Calculated properties

Task: estimate the SevenNet-l3i5 (machine-learned potential) result for wurtzite mercury telluride [#186] (ε_biax = +1.2% in the (112̄0) plane).
Answer: energy relative to the unstrained structure 1.713 meV per atom and mean biaxial stress (tension positive) 0.624 GPa